HSE06@PBE run on Bi2SnTe4, 2D form finished: theoretical band gap = 1.0 eV
PET-OMAD-S (machine-learned potential) run on ordered Al0.25Ga0.75P (P-43m, #215), biaxial ε_∥ = +1.5%, (001) plane finished: energy relative to the unstrained cell = 3.311 meV/atom, mean in-plane stress, positive in tension = 1.739 GPa
DFT (LDA) run on NiCo2Ge6 (P-3m1, #164) finished: density of states within about 0.2 eV of the Fermi level = 0.319 states/eV per atom
DFT-PBEsol run on Ti2GeO6 (C222), +1.2% uniaxial strain along [100] finished: volume = 19 Å³ per atom
PET-MAD-S 1.6 (machine-learned potential) run on Ti2WHfSi4 (Pm, #6) finished: bulk modulus = 165 GPa
DFT-PBE run on Cs4TiGeCl12 (R-3m), at 8 GPa finished: volume = 24 Å³ per atom
PET-MAD-S 1.6 (machine-learned potential) run on Y2GaSc2N5 (I4/mmm, #139), uniaxial strain ∥ [100]: -0.5% finished: energy relative to the unstrained cell = 0.291 meV/atom, uniaxial stress, positive in tension = -1.486 GPa
r²SCAN+rVV10 run on ReMoTe4 (Cm, #8) finished: density of states within about 0.2 eV of the Fermi level = 0.380 states/eV per atom